## monoclinic HfO2 (space group P21/c), C on O's site, charge +1, spin 1/2, on the O site with 3 Hf at a mean 2.08 Å, about C1 symmetry, nucleus: Hf with 7 O at 2.05 to 2.24 Å, 3.03 Å from the atom with the most spin
hybrid DFT (HSE06) results
remark: the isotropic part lacks core polarization
¹⁷⁷Hf HFC principal value Aii (lowest in magnitude): 7.26 MHz
principal component of A(¹⁷⁷Hf) with the second-largest magnitude: 7.57 MHz
¹⁷⁷Hf HFC principal value Aii (greatest in magnitude): 10.1 MHz